{"compound": "MgNi3B2", "space_group": "P6222", "method": "r²SCAN", "enthalpy of formation [eV per atom]": -0.39}